* MnO6ReSr2 (space group Fm-3m, No. 225), under 8 GPa: BEEF-vdW (remark: doubtful) average DOS within approximately ±0.2 eV of the Fermi level 0.380 states/eV per atom, spin polarization ratio near the Fermi energy -18.38 %, highest spin magnetic moment among all atomic sites 2.978 μ_B
* Nb5W2 (space group R-3m, No. 166): PBEsol average DOS within approximately ±0.2 eV of the Fermi level 0.947 states/eV per atom
* SeZr3 (space group Cmcm, No. 63), +4.5% axial strain in the [010] direction: r²SCAN-L average DOS within approximately ±0.2 eV of the Fermi level 0.769 states/eV per atom
* Au2Mo (space group Immm, No. 71), constrained to the MoPd2 lattice: WC average DOS within approximately ±0.2 eV of the Fermi level 1.090 states/eV per atom, avg. Fermi velocity vF 3.160 10⁵ m/s